{"compound": "HfO2(-111) (monoclinic, hydroxylated, 2.3 terminal OH nm⁻² + 2.3 bridging OH nm⁻²)", "system": "Hf atom (in C8H13HfO; bonded to O and 6 C, and to 2 O of the surface) of the adsorbed product of the step O-H* + Hf(MeCp)2Me(OMe) → O-Hf(MeCp)Me(OMe)* + MeCpH, coverage 0.76 per nm²", "method": "PBEsol ΔSCF on r2SCAN+rVV10 geometries", "remark": "not checked against measurements; the product may have lower forms; less sure for a transition metal in a compound", "core-level Hf 4f7/2 binding-energy shift (relative to Hf bonded to O and 11 C in gaseous Hf(MeCp)2Me(OMe)) [eV]": 0.11}